Calculated properties

formula & symmetry & method & result \\
\hline
Mn$_5$FeCo$_6$ & Cmmm & DFT (r2SCAN) & site-projected magnetic moment of Fe 3.00 Bohr magnetons \\
V$_3$Fe$_4$ & R$\bar{3}$ & DFT (r2SCAN) & site-projected magnetic moment of V -1.39 Bohr magnetons \\
BaSrNiF$_6$ & P$\bar{3}$1c & r2SCAN+U & site-projected magnetic moment of Ni 1.76 Bohr magnetons \\
TlMgPuBr$_6$ & P$\bar{3}$1c & r2SCAN+rVV10 & site-projected magnetic moment of Pu 4.80 Bohr magnetons \\
Rb$_2$PbRh$_3$F$_{12}$ & R$\bar{3}$m & DFT (r2SCAN) & site-projected magnetic moment of Rh 0.25 Bohr magnetons \\
Rb$_2$LiPuF$_6$ & Fm$\bar{3}$m & r2SCAN+U & site-projected magnetic moment of Pu 4.35 Bohr magnetons \\
Na$_3$CrV$_3$Se$_8$ & R$\bar{3}$m & DFT (r2SCAN) & site-projected magnetic moment of Cr 2.99 Bohr magnetons; site-projected magnetic moment of V 1.73 Bohr magnetons \\
La2MgCo5B2 & P4/mbm & DFT (r2SCAN) & site-projected magnetic moment of La -0.04 Bohr magnetons \\
K$_2$NaMgF$_6$ & Fm$\bar{3}$m & DFT (r2SCAN) & site-projected magnetic moment of F 0.16 Bohr magnetons \\
Ag3NiPd3O8 & C2/m & r2SCAN+U & site-projected magnetic moment of Ni 1.67 Bohr magnetons \\
CrCoNiGa & F$\bar{4}$3m & DFT (r2SCAN) & site-projected magnetic moment of Cr 2.43 Bohr magnetons; site-projected magnetic moment of Co 1.17 Bohr magnetons; site-projected magnetic moment of Ni 0.53 Bohr magnetons; site-projected magnetic moment of Ga -0.06 Bohr magnetons \\
Sc$_2$RuAl$_3$ & P6$_3$/mmc & DFT (r2SCAN) & site-projected magnetic moment of Sc 0.12 Bohr magnetons \\